Calculations on Ca₄Ge₃Si(BO₃)₈ (P-1, #2) with r2SCAN meta-GGA yield a D_calc of 3.69 g/cm^3, an energy above the lowest-energy combination of other phases of 24 meV/atom and an E_coh of 6.23 eV atom⁻¹.
Calculations on LaZnSbO (P4/nmm, #129) with r2SCAN+rVV10 yield a D_calc of 6.73 g/cm^3 and an E_coh of 4.85 eV atom⁻¹.